Calculated properties

Calculations on the initial uptake of RuO4 after the inhibitor thiophene (100 Pa; a full layer wherever it stays) on clean Ru(0001) vs. methylated amorphous SiO2 as a proxy for SiOCH, with Si-CH3 and OH densities of 2.8 and 1.4 nm⁻² (at 10 Pa precursor) with transition-state theory on r2SCAN+rVV10 (no better than guessing on published processes) (remark: this method missed its lab check on sticking probabilities; first steps on ideal surfaces, not a film's selectivity; one patch of a glass that a learned potential made; the slab may have a lower form; this approach missed its lab check on selectivity; uptake on Ru(0001) may be too high; uptake on SiOCH may be too low) yield a log10 of the Ru(0001)/SiOCH uptake rate ratio at 150 °C of 13.2, a log10 of the Ru(0001)/SiOCH uptake rate ratio at 250 °C of 11.5 and a log10 of the Ru(0001)/SiOCH uptake rate ratio at 350 °C of 10.2.